Computed values

## hydroxylated α-Al2O3(1-102) (4.1 terminal OH/nm², 4.1 bridging OH/nm²), band of the bend of OH bonded to three Al (the higher in wavenumber of 2 such; 3 modes per cell) at the reacting site before the step O-H* + SiMe3(NMe2) → O-SiMe3* + HNMe2, 1.2 nm² cell
r²SCAN+rVV10 results
remark: such values missed their lab check in r2SCAN+rVV10
intensity-weighted centroid of the harmonic frequencies: 1229 cm^-1
harmonic frequency ω of the deuterated analog (D for H): 905 cm^-1

## gaseous BMe2(NC4H8), name: dimethyl(pyrrolidino)borane
r²SCAN-D4//ωB97X-D3(BJ) results
remark: this method's mean absolute error is over its lab check's limit
vertical ionization potential: 8.37 eV

## clean m-HfO2(-111), F atom (bonded to Hf of the surface) of reacted CF2 (split into CF (on Hf and O) and F (on Hf)), coverage 0.76 per nm²
r²SCAN ΔSCF on r²SCAN+rVV10 geometries results
remark: not checked against measurements; other products may be lower
F 1s binding energy shift relative to F bonded to C in gas-phase CF2: -6.55 eV
initial-state contribution to the fluorine 1s chemical shift from fluorine bonded to carbon in CF2 vapour: -4.07 eV
F 1s core-level shift minus its initial-state part, relative to F bonded to C in gas-phase CF2: -2.48 eV

## wurtzite gallium mononitride (P6_3mc, No. 186), gallium-site osmium (Os_Ga), charge +1, atom: N with 1 Os at 1.96 Å and 3 Ga at 1.98 to 1.99 Å, 2.0 Å from the defect
r2SCAN meta-GGA results
net Bader charge on N in the ground state: -1.42 e
Bader charge difference Δq of N (defective minus pristine crystal): 0.19 e

## Si-doped GaAlAs2 (P-4m2, 1.4×10²¹ cm⁻³, 12.5% of Ga sites substituted), ordered alloy, periodic array of neutral dopants, at the undoped r2SCAN lattice, no spin-orbit coupling
TASK on r²SCAN geometries results
remark: the same calculation in HSE06 missed its lab check
theoretical bandgap shift of the undoped host with the same number of added electrons and a uniform compensating background: -0.034 eV

## free-standing α-Ga2O3(10-10) thin film (corundum, R-3c, 9 cation layers), indexed on a 5.0 × 5.0 × 13.4 Å cell, bare
r²SCAN+rVV10 results
remark: not checked against measurements
surface energy γ (mean of both faces): 2.04 J/m2
E_rel (ref. bulk β, C2/m): 472.6 meV per cation
energy of the parent crystal relative to bulk β (C2/m): -1.3 meV per cation
vacuum-level difference ΔE_vac between the two sides (absolute value): 0.01 eV

## Si–O bond cleavage in Si(OH)F2-OSi(OH)3 (a cluster model of SiO2) by H2F3⁻ in aqueous solution, 3 further explicit waters, etchant at 1 mol/L, an alternative to the lowest path found, associative path
ωB97M-V/SMD//B3LYP-D4 results
remark: this method missed its lab check
Gibbs free energy of activation ΔG‡ at 25 °C for the greatest climb from the reactants or any previously reached minimum: 28.9 kJ mol⁻¹

## HfZrO4 (Pc), Y on Hf's site next to Y on Zr's site, polar orthorhombic phase, Hf and Zr in alternate (001) planes, charge -1, spin 1/2, about C1 symmetry, nucleus: O with 2 Hf at 2.12 to 2.16 Å, 1 O at 2.36 Å and 1 Y at 2.38 Å, with the most spin
PBEsol on HSE06 geometries results
remark: this charge is never the stable one
¹⁷O Fermi contact term: -25.9 MHz
¹⁷O anisotropic HFCC A_aniso (A∥ = A_iso + 2A_aniso): -72.1 MHz
¹⁷O CQ: -7.23 MHz
integrated spin magnetization in the atom's Voronoi volume: 0.474 electrons

## unsaturated bond on a Ga atom bonded to three N atoms, close to the interface of SiO2 on the polar faces of Al0.25Ga0.75N, 0.6 Å into the Al0.25Ga0.75N from interface 1, the metal face, (0001), of Al0.25Ga0.75N against SiO2, total charge 0, reaction: Ga• + H2O → Ga-OH + H
r2SCAN meta-GGA results
remark: one path at one site in one model; the released atom ends up bonded, not free; not checked against measurements
EIS − E(DB⁰) − E(H2O, gas): -2.25 eV

## Si(100)-(2×1), with one OH and one H on each dimer, and every OH on the same side of the row, Ga atom (in C2H6Ga; bonded to 2 C, and to 2 O of the surface) of the adsorbed product of the step O-H* + GaMe3 → O-GaMe2* + CH4, coverage 0.85 per nm²
r²SCAN on r²SCAN+rVV10 geometries results
remark: the surface is metastable, as it has a lower form; the product may have lower forms
Ga Bader charge (ground state): 1.48 e
q_Bader(Ga) with the core hole (hole charge included): 1.79 e
Bader electrons gained by the adsorbate upon core-hole creation (overestimates the charge transfer): 0.24

## tantalum diboride (TaB2) (P6/mmm, No. 191), chlorine diffusing interstitially, in the fastest direction, nearly isotropic, under 1 bar of Cl2, as if the solution stayed dilute and no compound formed
PBEsol + harmonic transition-state theory on rescaled r²SCAN geometries and vibrations results
remark: not checked against measurements; the real crystal is probably full of vacancies, unlike this ideal one; the small cell strains the interstitial, raising its energy; the small cell strains the saddle, raising its energy
log₁₀ of the permeability Φ (atoms m⁻¹ s⁻¹) at 100 °C: -143.3
log₁₀ of the permeability Φ (atoms m⁻¹ s⁻¹) at 400 °C: -71.8
log₁₀ of the permeability Φ (atoms m⁻¹ s⁻¹) at 800 °C: -38.7

## diamond-cubic germanium, oxygen in an interstitial position neighboring a silicon substitutional (O_i–Si_Ge), at the measured lattice, charge 0, Cs symmetry, local vibrational mode: the 2nd highest of 4
r2SCAN meta-GGA results
²⁸Si→³⁰Si isotope shift of the harmonic frequency for the defect's Si atom: -8.2 cm^-1
harmonic wavenumber shift Δν on substituting ¹⁸O for ¹⁶O at the defect's oxygen site: -8.4 cm^-1

## bimolecular gas-phase abstraction step Br + Ga(CH3)3 → Ga(CH2)(CH3)2 + HBr
PBE0-D3(BJ)//ωB97X-D3(BJ) results
molar reaction enthalpy ΔrH at T = 298 K: 45.8 kJ mol⁻¹

## interstitial B at the Σ5 (210)[001] symmetric tilt grain boundary in CsCl-type NiAl, one B atom per 0.37 nm² of boundary, pulled along its normal at 0 K with the lateral lattice held, 88-site bicrystal 5.7 Å across at its narrowest with boundaries 14 Å apart, strain counted from the clean bicrystal's length, tension positive
r2SCAN meta-GGA results
tensile stress at 13.5% strain: 14.5 GPa

## diamond(100)-(2×1) with each dimer atom capped by one H, etch step (*C)2(*CH)CH + CF3(g) → (*C)2(*CH)C• + CHF3(g) (CF3• taking H), 1.01 nm² cell
transition-state theory on HSE06-D3(BJ)//r²SCAN+rVV10 results
remark: this method missed its lab check on barriers; semilocal DFT tends to lower or remove radicals' barriers
log10 of the elementary-step rate per free surface site in s⁻¹ from the gas at p = 1 Torr and T = 25 °C: 0.9
log10 of the elementary-step rate per free surface site in s⁻¹ from the gas at p = 1 Torr and T = 250 °C: 1.6
log10 of the elementary-step rate per free surface site in s⁻¹ from the gas at p = 1 Torr and T = 600 °C: 2.3
log10 of the rate constant in s⁻¹ for reaction from the adsorbed state at 25 °C: 9.5

## BaZrO3 (perovskite, 8 f.u.) with Zr-for-Ba substitution (×1) and Ba vacancy (×1), lowest arrangement found, stress-free, space group Pmm2, pseudocubic axes a ≤ b ≤ c
PBEsol on r²SCAN+rVV10 geometries results
remark: this method missed its lab check
high-frequency dielectric constant along a: 5.03
ε∞ (E ∥ b): 4.94
high-frequency dielectric constant along c: 4.73